With DFT-r2SCAN, we obtain for Pb3Si3C4Ge2 [P3m1] (-3% uniaxial strain along [1-100]) a calculated bandgap of 0.00 eV.